DFT results

Q: What does harmonic transition-state theory on rev-vdW-DF2 give for the reaction AlHCl2* → AlHCl* + Cl* on Al-terminated Al3Ta(110) (remark: this method missed its lab check on barriers)?
A: The base-10 logarithm of the forward reaction rate constant in s⁻¹ at 200 °C is 7.1, the base-10 logarithm of the forward reaction rate constant in s⁻¹ at 300 °C is 8.1, the base-10 logarithm of the forward reaction rate constant in s⁻¹ at 400 °C is 8.8, the log10 kb (s⁻¹ per site, unit coverages) at 300 °C is 12.6 and the log10 of the fraction of gas-phase collisions with the surface that lead to reaction at 300 °C is 0.0.

Task: estimate the DLPNO-CCSD(T)/CBS//B3LYP-D4 plus ωB97M-V/SMD solvation result for the aqueous cleavage of the B-N bond of B(OH)2-NHB(NH2)2 (a cluster model of boron nitride) by HF (3 further explicit waters, etchant at 1 mol/L, associative path) (remark: this method missed its lab check).
Answer: free energy of the pre-reaction complex with respect to the isolated reactants at 25 °C 13.9 kJ mol⁻¹, Gibbs free energy of the first transition state (B-F bond formation) relative to the separated reactants at 25 °C 69.3 kJ mol⁻¹, G(adduct intermediate) − G(separated reactants) at 25 °C -8.5 kJ mol⁻¹, Gibbs energy of the B–N cleavage transition state (TS2) at 25 °C measured from the reactants at infinite separation 15.4 kJ mol⁻¹ and Gibbs energy ΔG of the post-reactive complex relative to the reactants at infinite separation (25 °C) -10.3 kJ mol⁻¹

Q: What does r2SCAN-D4//ωB97X-D3(BJ) give for the product complex of the gas-phase abstraction WF6 + SiCl3 → WF5 + SiCl3F (doublet) (remark: not checked against measurements; strong spin-orbit coupling is left out)?
A: The enthalpy change from the free reactants at 298 K is -129.7 kJ mol⁻¹.

Q: What does r2SCAN+rVV10//rev-vdW-DF2 give for cyclo[C(CH2CH3)(SiH2)CHCHCHCH] adsorbed on Ru/Si-terminated CsCl-type RuSi(110) (remark: the same calculation in rev-vdW-DF2 missed its lab check)?
A: The formation energy relative to CH₄(g), SiH₄(g) and H₂(g) is 5.69 eV.

Task: estimate the r2SCAN ΔSCF on r2SCAN+rVV10 geometries result for an O atom (in Cl2HHfO2; bonded to H, O and Hf) of the adsorbed product of the step O-HfCl3* + H2O2 → O-HfCl2(OOH)* + HCl (earlier: HfCl4 binds at O-H and loses Cl as HCl) on SiO₂(101) (α-cristobalite, single SiOH: 4.9 nm⁻²) (coverage 0.61 per nm²) (remark: its lab check passed, but had no case like this; the product may have lower forms; less sure, as electrons probably drifted into a level that the hole pulls down).
Answer: O 1s XPS binding energy referred to the vacuum level of the surface before adsorption and calibrated to a single measured peak 540.91 eV, oxygen 1s core-electron binding energy shift (ΔCEBE) from the same level in the substrate 2.94 eV and final-state term of ΔEB(O 1s) relative to the substrate peak -0.03 eV

Q: What does r2SCAN+rVV10 on rescaled rev-vdW-DF2 geometries give for a single Pt_Mo defect on a site 2.3 Å under the stepped (321) surface of Mo (remark: the same calculation in rev-vdW-DF2 missed its lab check on pure metals)?
A: The reaction energy ΔE for host + Pt(s) → Pt-substituted host + Mo(s) is 0.73 eV and the segregation energy E_seg with respect to the same type of site at a depth of 4.0 Å (negative if this site is favoured) is 0.43 eV.

Task: estimate the r2SCAN-D4//ωB97X-D3(BJ) result for gaseous MoOCl(OEt) (name: chloro(ethoxo)oxomolybdenum) (remark: the singlet is spin-contaminated, so the true gap may differ much).
Answer: ΔE_elec(singlet − triplet) 0.14 eV

Q: What does ωB97M-V//ωB97X-D3(BJ) give for gaseous TiF2(OH) (name: difluoro(hydroxo)titanium) (remark: not checked against measurements)?
A: The IE_v is 9.09 eV, the adiabatic ionization energy (AIE) is 8.72 eV, the EA_v is 0.52 eV, the adiabatic EA is 0.70 eV and the first VDE of the corresponding monoanion is 1.08 eV.

Task: estimate the DFT-r2SCAN result for an O atom (bonded to 1 In, 1 Ga and 2 Zn; 2.81 Å from the defect) at an O vacancy holding one H (charge -1; as H on metal; the missing O was bonded to 1 In and 3 Zn; nearest metals In at 1.4 Å, Zn at 2.2 Å, Zn at 2.4 Å, Zn at 3.0 Å and In at 3.2 Å) in non-crystalline InGaZnO₄ (remark: not checked against measurements; a learned potential made the glass; metals trap two of the electrons, and in HSE06 such forms are almost never as stable as charge +1; includes a lasting rearrangement of the glass; without the cell's charged background, about 0.2 eV higher per unit of positive charge; with the core hole its sign may differ).
Answer: initial-state O 1s binding energy relative to the average for oxygen in the defect-free film 0.18 eV and initial-state O 1s core-level shift (CLS) from the same atom's binding energy in the pristine structure 0.15 eV

Q: What does rev-vdW-DF2 give for loss of one F atom from adsorbed AlF₃ to the surface, forming AlF₂* and F*, on Al-terminated RuAl(100)?
A: The length of the breaking Al-F bond in the transition state is 3.37 Å, the magnitude of the imaginary vibrational wavenumber at the saddle point, slab kept rigid is 91 cm⁻¹, the net adsorbate charge at the transition state from Bader analysis is -2.00 e and the ZPE(TS) − ZPE(reactant state) is -0.06 eV.

Q: What does optB88-vdW//rev-vdW-DF2 give for EtCp* + O* → cyclo[C(CHCH₃)CHCHCHCH]* + OH* on Ni(111) (remark: not checked against measurements)?
A: The reaction energy relative to isolated adsorbed species, without coadsorbate interactions is -0.07 eV.

Task: estimate the DFT-r2SCAN result for a Zn atom (neighbours O at 1.93, 1.96 and 1.97 Å; H at 1.80 Å; nearest metal Zn at 2.88 Å; 1.8 Å from the defect) at an O vacancy holding two H (charge +1; as two H on metals; the missing O was bonded to 1 In and 3 Zn; nearest metals Zn at 1.8 Å, Zn at 1.9 Å, Zn at 2.1 Å, In at 2.6 Å and Ga at 3.2 Å) in a-InGaZnO (In:Ga:Zn = 1:1:4) (remark: a learned potential made the glass; the isotropic part lacks core polarization; this form is never the stable one in HSE06).
Answer: isotropic HFCC of ⁶⁷Zn 16.4 MHz, ⁶⁷Zn hyperfine principal value (smallest in magnitude) 10.2 MHz, ⁶⁷Zn hyperfine tensor eigenvalue of second-largest magnitude 13.4 MHz and largest-magnitude principal component of the zinc-67 hyperfine interaction 25.8 MHz

Q: What does r2SCAN+rVV10 give for tetragonal HfO₂ (P42/nmc) containing 12.5 at.% Si (cation basis) aggregated on adjacent cation sites (stress-free, Hf28Si4O64 cell) (remark: the tetragonal cell is distorted, and is tetragonal only on average)?
A: The mean Z* of Si is 3.99 e, the mean Z* of Hf is 5.18 e and the mean Z* of O is -2.51 e.

Q: What does DD-PBE0 on HSE06 geometries give for a pair made of Al replacing Hf and a vacancy on the O sublattice in monoclinic HfO₂ (space group P2₁/c) (charge 0, spin 1/2, on the O site with 3 Hf at a mean 2.08 Å, about C1 symmetry, nucleus: Al with 5 O at 1.84 to 2.05 Å, part of the defect, 4.31 Å from the atom with the most spin) (remark: the isotropic part lacks core polarization)?
A: The isotropic component of the aluminum-27 hyperfine interaction is 37.1 MHz and the axial hyperfine coupling constant b of ²⁷Al with A∥ = a + 2b is 2.63 MHz.

Task: estimate the r2SCAN with a full core hole result for an O atom (neighbours Zn at 1.92 Å (which has 4 O), In at 2.15 Å (5 O), In at 2.25 Å (6 O), In at 2.33 Å (6 O)) in a-InGaZnO (In:Ga:Zn = 5:1:6) (defect-free, quenched sample 4, 1 eV broadening, energy scale calibrated to ZnO's measured peak) (remark: not checked against measurements; a learned potential made the glass).
Answer: O K-edge XANES peak height (absolute cross section, peak 1 of 3) 1.11 Mb, O K-edge absorption cross section at the 2nd of 3 peaks 0.87 Mb and peak absorption cross section σ_peak at the oxygen K edge (3rd peak out of 3) 0.37 Mb

Q: What does PBEsol on rescaled r2SCAN geometries give for an isolated [110] wire in vacuum, 0.62 nm in diameter, of cubic CoSi₂ (space group Fm3̄m) (9 atoms per repeat, as Co3Si6) (remark: functionals differ widely on its moments)?
A: The largest atomic moment, m_max is 0.29 μ_B, the min. on-site moment μ_min (negative if antiparallel to μ_max) is 0.00 μ_B and the net magnetic moment per 9-atom cell (sum of atomic moments) is 0.87 μ_B.

Q: What does HSE06-D3(BJ)//r2SCAN+rVV10 give for the ligand transfer O* + SOCl2 → O-SOCl* + Cl*, which hands Cl to a top Y atom (originally bonded to 5 O) on clean Y₂O₃(111), bixbyite (D5_3) structure (1.94 nm² cell) (remark: not checked against measurements; a lower path may exist)?
A: The intrinsic barrier from the adsorbed state is 0.54 eV, the relative energy of the transition state, with the separated reactants as zero is -0.92 eV and the activation energy of the reverse reaction is 1.32 eV.

Task: estimate the ωB97M-V/SMD//B3LYP-D4 result for the fourth intermediate in the aqueous cleavage of the Si-N bond of SiH2(NH2)-NHSiH3 (a cluster model of hydrogen-rich nitride or polysilazane) by F⁻ (3 further explicit waters, etchant at 1 mol/L, associative path; at this point: adduct).
Answer: Wiberg bond index of the Si–N bond to the leaving group 0.38, IAO charge on the central Si atom 1.36 e and net atomic charge of the leaving N from IAO population analysis -0.96 e

Task: estimate the HISS result for an O vacancy with added S near the interface of amorphous SiO2 on amorphous InGaZnO4 (0.8 Å into the amorphous InGaZnO4 from interface 1) (remark: one site in one model; not checked against measurements).
Answer: energy released on binding a free S atom, with the defect in charge state +1 both before and after 3.61 eV and energy released on binding a free S atom, with the defect in charge state 0 both before and after 5.05 eV

Task: estimate the ωB97M-V//ωB97X-D3(BJ) result for the gas-phase dissociation SnH2(CF3)⁻ → SnH(CF3)⁻ + H (remark: not checked against measurements).
Answer: dissociation energy at 0 K 2.79 eV

Task: estimate the DFT-HSE06 result for substitutional N at the O site in a-InGaZnO with In:Ga:Zn = 2:1:1 (at an O site originally bonded to Ga at 1.83 Å, Ga at 1.88 Å, In at 2.12 Å, Fermi level at the conduction band minimum, against ½N2 and ½O2) (remark: a learned potential made the glass; not checked against measurements, and a related check on crystals missed; a single hole may be bound too weakly; one site in one model).
Answer: formation energy at charge 0 4.73 eV

Task: estimate the PBE0-D3(BJ)//ωB97X-D3(BJ) result for the gas-phase ion-pair formation e⁻ + Al(MeCp)Me → AlMe⁺ + MeCp⁻ + e⁻ (remark: not checked against measurements).
Answer: 0 K thermochemical limit for the reaction 8.17 eV

Q: What does r2SCAN+rVV10 give for SF₆ on unpassivated, bare Cu(111) (coverage 1.14 per nm², intact) (remark: at best metastable, as a reacted form is lower in r2SCAN+rVV10)?
A: The Q_Bader(adsorbate), net is -0.06 e and the adsorption-induced work function change is -0.17 eV.

Q: What does HSE06 on r2SCAN geometries give for a Zn atom (neighbours O at 1.96, 1.99, 2.00 and 2.01 Å; nearest metal Zn at 2.80 Å; 3.87 Å from the defect) at an O vacancy (charge +1; the missing O was bonded to 4 Zn; nearest metals Zn at 1.5 Å, Zn at 2.0 Å, Zn at 2.0 Å, Zn at 2.9 Å and Zn at 3.5 Å) in amorphous Ga-Zn oxide (Ga:Zn = 1:5) (remark: a learned potential made the glass; this form is never the stable one in HSE06)?
A: The l = 0 component of the spin population in the atom's PAW augmentation sphere is 0.001 electrons, the p component of the local spin magnetization in the PAW sphere is 0.000 electrons and the on-site d spin population (PAW sphere) is 0.002 electrons.